When tetragonal Al2 Ni1 Rh4 Zn1 in P4/mmm, No. 123 is calculated with r2SCAN + spin-orbit coupling, the magnetic anisotropy constant is -0.22 MJ/m³ and the magnetic anisotropy energy is -0.15 meV per magnetic atom. When orthorhombic Cr2 Si6 V1 in C222, No. 21 is calculated with r2SCAN, the Curie temperature is 60 K. We ran HSE06 on F_O-F_O in zircon (ZrSiO4) and found that its binding energy (positive if they attract) (Fermi level at the valence band's top) is -0.25 eV and its binding energy (positive if they attract) (Fermi level at mid-gap) is -0.25 eV. When the interface of InxAl1−xN (x = 0.375) with AlxGa1−xN (x = 0.5625) grown on GaN(0001) is calculated with HSE06 + spin-orbit coupling (remark: this method failed a lab check: barrier for holes), the hole barrier from the first layer into the second is 0.203 eV. When monoclinic Al3 Pd7 in C2/m, No. 12 is calculated with r2SCAN, the width of hyperbolic range is 0.00 eV. We ran r2SCAN+rVV10 shifted to the HSE06 gap on C10H10CuN2O4 in P-1 and found that its onset of direct absorption at 10 per μm is 4.99 eV. When the Mössbauer signal from 197Au nuclei in monoclinic Au1 I5 K6 in C2/m, No. 12 is calculated with r2SCAN+rVV10, the quadrupole splitting (Au) is 0.02 mm/s, the field gradient Vzz (Au) is 0.127 ×10²¹ V/m² and the field gradient's asymmetry (Au) is 0.97. When Ag3ClF3 in P-1 is calculated with r2SCAN shifted to the HSE06 gap, the refractive index at 589 nm is 1.61. When Rb2Fe2Cl7 in C2/m is calculated with r2SCAN+U+rVV10 shifted to the HSE06 gap, the refractive index at 589 nm (at 4° from a) is 0.42, the refractive index at 589 nm (along b) is 1.73 and the refractive index at 589 nm (nearly perpendicular to the ab plane) is 1.76. We ran r2SCAN + spin-orbit coupling on hexagonal In2 P2 Sr1 in P63/mmc, No. 194 (remark: The undoped crystal's own electrons and holes change the coefficient by 10 μV/K or more up to 10¹⁸ per cm³ at 900 K, and the second set's often at heavier doping and lower temperature too. Those values hang on the gap, and on giving electrons and holes the same relaxation time. r2SCAN usually makes a gap too narrow. HSE06 gives these bands a gap of 1.03 eV) and found that its undoped Seebeck coefficient (900 K) is 9 μV/K. When tetragonal Ba1 Mg2 Sn2 in P4/nmm, No. 129 is calculated with r2SCAN + spin-orbit coupling (remark: The undoped crystal's own electrons and holes change the coefficient by 10 μV/K or more up to 10²¹ per cm³ at 300 K, up to 10²¹ at 600 K and up to 10²¹ at 900 K, and the second set's often at heavier doping and lower temperature too. Those values, of which some even have their sign reversed, hang on the overlap, and on giving electrons and holes the same relaxation time. r2SCAN can close a real gap. HSE06 gives these bands no gap), the undoped Seebeck coefficient (a, 900 K) is -1 μV/K, the undoped Seebeck coefficient (c, 300 K) is 12 μV/K, the undoped Seebeck coefficient (c, 600 K) is 22 μV/K and the undoped Seebeck coefficient (c, 900 K) is 28 μV/K. When Mg on In's site in InF3 in R-3c (in the growth that favours it most) is calculated with r2SCAN with HSE06 band edges (remark: further charges may be stable), the formation energy with Fermi level in mid gap is 0.87 eV. We ran r2SCAN+U on EuCd2 in Imma and found that its Curie Weiss temperature is 78 K. In the lab, EuCd2 (Imma) shows a Curie-Weiss temperature of 50 K. We ran r2SCAN + spin-orbit coupling on RhPt4 in R-3m and found that its orbital moments (spins along c, Rh) is 0.071 μB and its orbital moments (spins along a, Rh) is 0.039 μB. When holes in B2S3 in P21/c is calculated with r2SCAN + spin-orbit coupling, the Seebeck coefficient at 300 K (doping 1e+18 per cm³) is 567 μV/K, the Seebeck coefficient at 300 K (doping 1e+19 per cm³) is 369 μV/K, the Seebeck coefficient at 300 K (doping 1e+20 per cm³) is 174 μV/K and the Seebeck coefficient at 300 K (doping 1e+21 per cm³) is 47 μV/K. We ran r2SCAN on cubic Bi1 Co6 La12 in Im-3, No. 204 and found that its mean spins by Hirshfeld partitioning (Co) is 0.76 μB. When the V_Zn⁰ defect in trigonal Ca1 F6 Mg1 Zn1 in P-31c, No. 163 (in the zinc-rich limit) is calculated with r2SCAN (remark: ends as Mg on Zn's site, 4.9 Å from a vacancy of Mg), the formation energy is 8.97 eV. We ran r2SCAN+rVV10 with HSE06 band edges on the Ge4As2Te7(0001) (R-3m)/ZnGeO3(0001) (R-3) heterojunction and found that its valence offset (film less substrate) is 2.16 eV and its conduction offset (film less substrate) is -2.16 eV. When the Cl_O defect in rhombohedral Mg3 O6 W1 in R-3, No. 148 (18f position, fractional coordinates 0.02, 0.2, 0.4, synthesis conditions most favouring the defect) is calculated with r2SCAN with HSE06 band edges (remark: further charges may be stable), the formation energy with Fermi level in mid gap is 0.53 eV. We ran r2SCAN on monoclinic Ag2 Hg1 S2 Se2 Si1 in C2, No. 5 and found that its rms displacement along one axis at 298 K (Ag) is 0.234 Å, its rms displacement along one axis at 298 K (Hg) is 0.192 Å, its rms displacement along one axis at 298 K (Si) is 0.108 Å, its rms displacement along one axis at 298 K (Se) is 0.152 Å and its rms displacement along one axis at 298 K (S) is 0.139 Å. When Zn2VWO6 in P21/c is calculated with r2SCAN+U shifted to the HSE06 gap, the onset of direct absorption at 10 per μm is 1.80 eV. We ran r2SCAN+rVV10 on FeNi(101) (P4/mmm)/CoSn(0001) (P6/mmm) and found that its work of separation is 4.20 J/m² and its contact potential is -0.03 eV. When cubic Cu7 Mn1 in Fm-3m, No. 225 is calculated with r2SCAN + spin-orbit coupling, the orbital moments (spins along c, Mn) is 0.008 μB and the orbital moments (spins along a, Mn) is 0.009 μB. When Ni2Pt7 in P-31m is calculated with r2SCAN + spin-orbit coupling, the orbital moments (spins along c, Ni) is 0.029 μB and the orbital moments (spins along [1 −1 0], Ni) is 0.011 μB. We ran HSE06 on the C_i defect in non-crystalline Ge33.33O66.67 (arithmetic mean over sites) (remark: this method failed its lab check; a learned potential made the glass; the carrier often lies away from the defect) and found that its transition level above valence band (0/-1) is 5.02 eV and its transition level below conduction band (0/-1) is 0.20 eV. We ran r2SCAN+U on tavorite lithium iron fluorosulfate in P-1, No. 2 (temperature: 300 K) and found that its frequency below which heat is carried (90%) is 169 cm-1. When the V_Sb defect in half-Heusler TaRuSb is calculated with DD-RSH-CAM, the transition level below conduction band (-2/-3) is 0.09 eV. When mobile holes (h⁺) in 57R-silicon carbide is calculated with HSE06 + spin-orbit coupling, the Seebeck coefficient at 300 K (doping 1e+18 per cm³) is 613 μV/K, the Seebeck coefficient at 300 K (doping 1e+19 per cm³) is 416 μV/K, the Seebeck coefficient at 300 K (doping 1e+20 per cm³) is 224 μV/K and the Seebeck coefficient at 300 K (doping 1e+21 per cm³) is 70 μV/K. We ran GW (G0W0 from r2SCAN) on monoclinic Mg1 O8 Zn7 in Cm, No. 8 and found that its calculated band gap is 3.53 eV. When the Mössbauer signal from 197Au nuclei in orthorhombic Au1 Ge1 Te1 in Pca21, No. 29 is calculated with r2SCAN, the quadrupole splitting (Au) is 0.47 mm/s, the field gradient Vzz (Au) is 4.04 ×10²¹ V/m² and the field gradient's asymmetry (Au) is 0.79. We ran r2SCAN on hexagonal La1 Pt1 Rh1 in P-6m2, No. 187 and found that its field gradient Vzz (Pt) is 10.1 ×10²¹ V/m² and its field gradient's asymmetry (Pt) is 0.00. We ran r2SCAN + spin-orbit coupling on orthorhombic Ag1 As1 Pt1 S2 in Cmc21, No. 36 (remark: The undoped crystal's own electrons and holes change the coefficient by 10 μV/K or more up to 10¹⁸ per cm³ at 300 K, up to 10¹⁹ at 600 K and up to 10²⁰ at 900 K, and the second set's often at heavier doping and lower temperature too. Those values, of which some even have their sign reversed, hang on the gap, and on giving electrons and holes the same relaxation time. r2SCAN usually makes a gap too narrow. HSE06 gives these bands a gap of 0.69 eV) and found that its undoped Seebeck coefficient (a, 300 K) is 17 μV/K and its undoped Seebeck coefficient (a, 600 K) is -10 μV/K.